Calculated properties

We ran DFT-HSE06 on a regular Si-Si bond with added F near the interface of SiO2 on Si(001) (0.2 Å into the amorphous SiO2 from interface 2) (remark: one site in one model; the passivant doesn't stay bonded at the defect; not checked against measurements) and found that its binding energy (positive if bound) relative to interstitial F 7.0 Å into the Si (Fermi level at the CBM of Si) is 1.32 eV.